First-principles data

GGA-PBEsol predicts that ScGaO3 (R-3, #148) has a density of 4.721 g/cm³, a mean distance to the nearest neighbour of 1.948 Å, a lattice constant a of 5.175 Å, a lattice constant c of 14.80 Å, a mean distance from Ga to its 3 nearest neighbours of 1.908 Å and a mean distance from Sc to its 3 nearest neighbours of 2.109 Å.
GGA-PBE predicts that an As-on-Ge substitution (site 2 of 4) in SnSi3Ge4 (R3m, #160) (As doping level: 25%) has a density of states within about 0.4 eV of the Fermi level of 0.247 states/eV per atom.